Calculated properties

| Crystal | Space group | System | Functional | Resistivity at 300 K [μΩ cm] |
|---|---|---|---|---|
| ZnMoPt6 | P4/mmm | on the lattice of MgMoPt6 | r²SCAN | 33.1 |
| CaGa6Ni | #123 | - | GGA-PBEsol | 13.9 |
| Au2SrYZn2 | #164 | - | GGA-PBEsol | 25.8 |
| CuSb2Zn | #38 | - | GGA-PBEsol | 14.5 |